MgZnIn in P-6m2, (11-20) surface, 13.9 Å film
functional: PBEsol
work function: 4.10 eV

LaSc2Ga4(100) surface in Immm, 8.1 Å film
functional: HSE06
work function: 3.65 eV

Sc3Se2S(001) surface in Immm, 11.4 Å film
functional: MS-B86bl
work function: 2.88 eV

SrAu2Sn2(010) surface in P21/m, 9.2 Å film
functional: HSEsol
work function: 3.97 eV